4H-SiC (P63mc), Ge on Si's site next to Mg on Si's site, on the hexagonal site of Si and the quasi-cubic site of Si, net spin 1 μB at charge -1 and 0 μB at charge -2
functional: DD-r²SCAN
remark: the pair isn't bound at some charges; such barriers missed their lab check, and real ones can be far lower
classical activation energy for electron capture at charge -1, from the CC diagram: 1.53 eV
non-radiative electron-capture barrier by Marcus theory, starting from charge state -1: 1.96 eV
Marcus barrier for hole capture in charge state -2: 0.62 eV

monoclinic HfO2 (P21/c), C on O's site next to Si on Hf's site, on the O site with 3 Hf neighbours at a mean 2.08 Å, net spin 1 μB at charge +3 and 0 μB at charge +2
functional: DFT (r2SCAN)
remark: it has rearranged away from the named sites; the host also self-traps holes; such barriers missed their lab check, and real ones can be far lower
Eb,p (classical, CC diagram, q = +2 before capture): 0.05 eV
Marcus barrier for hole capture in charge state +2: 0.06 eV